{"formula": "bare β-Si3N4(10-10)", "case": "etch step *NH + HF(g) → F (on 1 Si) + *NH-H (HF splitting its H-F bond; once the site has reacted with 1 HF), 1.32 nm² cell", "xc": "r2SCAN+rVV10", "remark": "the surface is metastable, as it has a lower form", "slab valence band maximum (VBM) including surface states, relative to vacuum, before reaction [eV]": -5.10, "E_LUMO (slab, before reaction, vs. vacuum) [eV]": -3.29, "dipole change Δμ per cell along the outward surface normal (TS minus starting surface) [e Å]": 0.08}
{"formula": "Cl/Si(100)-(2×1) at one Cl per dimer atom", "case": "1.18 nm² periodic slab model", "xc": "HSE06-D3(BJ)//r2SCAN+rVV10", "highest occupied Kohn-Sham eigenvalue of the slab, measured from the vacuum level [eV]": -6.55, "E_LUMO of the slab relative to E_vac [eV]": -4.60}
{"formula": "α-cristobalite SiO2(101) at a single-silanol coverage of 4.9 groups/nm²", "case": "etch step (*O)3Si(CH3) + H2O(g) → (*O)3Si(OH) + CH4(g) (H2O replacing CH3), lateral cell size: 1.63 nm²", "xc": "r2SCAN+rVV10", "E_HOMO of the reacted slab (E_vac = 0, any gas product removed) [eV]": -8.31, "vacuum-referenced energy of the slab's lowest unoccupied state after reaction and desorption of any volatile product [eV]": -1.60, "dipole moment change Δμz per cell (z pointing out of the surface, after minus before the step, any volatile product removed) [e Å]": -0.25}
{"formula": "initially uncovered monoclinic-phase HfO2 (-111) facet following adsorption of 0.8 HF per square nanometre", "case": "in-plane supercell area: 1.31 nm2", "xc": "HSE06//r2SCAN+rVV10", "remark": "a rebuilt layer, which a real surface needn't reach", "VBM position of the slab on the absolute vacuum scale [eV]": -7.38, "conduction band edge position of the slab vs. vacuum [eV]": -1.76}